{"compound": "film of cubic YMg (110) on orthorhombic CsPbBr3 (010), fit 2", "method": "r²SCAN+rVV10", "shortest distance across [Å]": 2.67, "interface dipole [eV]": -1.40}
{"compound": "film of antiperovskite Ti3InN (100) on rhombohedral CaCN2 (01-12)", "method": "r²SCAN+rVV10", "remark": "this method failed a lab check: work of separation", "work of separation [J/m²]": 1.14}